Calculated properties

[r²SCAN] Ca3Ru4Ga4 in I-43m, neutral Ca vacancy (V_Ca), pure-element reservoirs, 33-atom supercell: formation energy = 3.3 eV
[MACE-MPA-0 (machine-learned potential)] Ga3Al4P7 in R3, neutral P vacancy (V_P) (next to 2 Al and 2 Ga), pure-element reservoirs, 28-atom supercell: formation energy = 3.0 eV
[SG4] TaSiTe in P4/nmm, neutral Si antisite on the Ta site (Si_Ta), pure-element reservoirs, 24-atom supercell (remark: doubtful: it includes the strain energy of another functional's geometry): formation energy = 2.6 eV
[HSE06] Mg3Zn8Sn in P3m1, neutral H interstitial defect (H_i), pure-element reservoirs, 36-atom supercell (remark: doubtful: it includes the strain energy of another functional's geometry): formation energy = 0.8 eV
[HSE06] GaAl2P2Sb in Imm2, neutral Sb antisite on the Ga site (Sb_Ga), pure-element reservoirs, 30-atom supercell (remark: doubtful: it includes the strain energy of another functional's geometry): formation energy = 2.4 eV
[r²SCAN] MgAg2AsS4 in I-4, neutral Mg vacancy (V_Mg), pure-element reservoirs, 32-atom supercell: formation energy = 2.5 eV
[PBEsol] Ru5Co in R32, neutral Co vacancy, 24-atom cell, Ru-rich: formation energy = 2.8 eV
[PBEsol] CsCo3O6 in C2/m, neutral O vacancy (V_O) (site 1 of 2), pure-element reservoirs, 30-atom supercell: formation energy = 2.6 eV
[r²SCAN] CaNi2P2O8 in R-3, neutral O vacancy (3-fold site), 52-atom cell, from the pure elements: formation energy = 4.4 eV
[r2SCAN+rVV10] Hf3ZrS5Te3 in Pm, neutral Hf vacancy (V_Hf) (4-fold site), pure-element reservoirs, 24-atom supercell (remark: doubtful: it includes the strain energy of another functional's geometry): formation energy = 5.9 eV
[PBEsol] Zr3Ge2 in P4/mbm, neutral Ge vacancy (V_Ge), 30-atom host supercell, Zr-rich regime: formation energy = 1.4 eV
[PBEsol] Ca2MgPd4Sb3 in P-4m2, neutral Ca antisite on the Sb site (Ca_Sb) (5-fold site), pure-element reservoirs, 30-atom supercell: formation energy = 1.2 eV
[PET-OMat-S (machine-learned potential)] RbPt2Se3 in R-3m, neutral Se vacancy (V_Se), pure-element reservoirs, 24-atom supercell: formation energy = 2.5 eV
[HSE06] Na2TlAs in P2_1/m, neutral Na interstitial (Na_i), pure-element reservoirs, 32-atom supercell (remark: doubtful: it includes the strain energy of another functional's geometry): formation energy = 0.7 eV
[PBEsol] PdAu6Cu in P4/mmm, neutral Cu antisite on the Pd site (Cu_Pd), pure-element reservoirs, 32-atom supercell: formation energy = 0.3 eV
[PBEsol] Ru2Pt5AgAl7 in Cm, neutral Pt vacancy (V_Pt) (site 5 of 5), pure-element reservoirs, 45-atom supercell: formation energy = 1.8 eV
[PBEsol] Au2Cu3 in R-3m, neutral Cu vacancy, 35-atom cell, Cu-rich: formation energy = 0.5 eV
[PBEsol] Sc2Au3In in P-3m1, neutral Sc vacancy (V_Sc) (next to 8 Au and 6 In), pure-element reservoirs, 36-atom supercell: formation energy = 2.7 eV
[PBEsol] Rb2ThPbS4 in P2/m, neutral Th vacancy (V_Th), pure-element reservoirs, 32-atom supercell: formation energy = 9.6 eV
[PET-OMat-S (machine-learned potential)] cubic BaSi2, neutral Si vacancy (V_Si), 24-atom host supercell, Si-rich regime: formation energy = 0.4 eV
[r2SCAN+rVV10] Mg3CdZn2S6 in R3m, neutral Mg vacancy (V_Mg) (site 2 of 3), pure-element reservoirs, 48-atom supercell (remark: doubtful: it includes the strain energy of another functional's geometry): formation energy = 6.3 eV
[PBEsol] InGa5P3Sb3 in P1, neutral Sb vacancy (site 3 of 3), 24-atom cell, from the pure elements: formation energy = 2.2 eV
[r2SCAN+rVV10] Fr2AsP2 in Fmmm, neutral P antisite on the As site (P_As), pure-element reservoirs, 30-atom supercell (remark: doubtful: it includes the strain energy of another functional's geometry): formation energy = -0.1 eV
[r2SCAN+D3(BJ)] Mg2ZrTiN4 in P2/m, neutral N vacancy (V_N) (next to 3 Mg, 1 Ti and 2 Zr), pure-element reservoirs, 48-atom supercell: formation energy = 3.6 eV